AlIr2Mg3Y3 in P-62m, no. 189 by r2SCAN → unscreened Drude plasma frequency ħω_p 3.66 eV, minimum unscreened plasma energy over polarizations 2.80 eV, lowest bulk plasmon energy 13.11 eV, plasmonic figure of merit −ε′/ε″ at 633 nm 0.32, total solar absorptance of an opaque surface 37 %, luminous transmittance of a 10 nm thick film 22 %